First-principles data

[GGA-PBEsol] Co3Ga2 [No. 166]: theoretical density = 9.12 g/cm^3, energy relative to competing phases = 124 meV atom⁻¹, Fermi-level density of states = 0.84 per eV per atom
[r2SCAN+rVV10] GaHfSbO6 [No. 150]: mean atomic volume = 11.2 Å³/atom